Simulation summary

SrPt2Zn2 in I4/mmm by r2SCAN -> resistivity × MFP, worst axis 68.0 ×10⁻¹⁶ Ω m²
CuTiS2 in R3m, No. 160 by r2SCAN -> resistivity × MFP, worst axis 108 ×10⁻¹⁶ Ω m², spin polarization of the current 20 %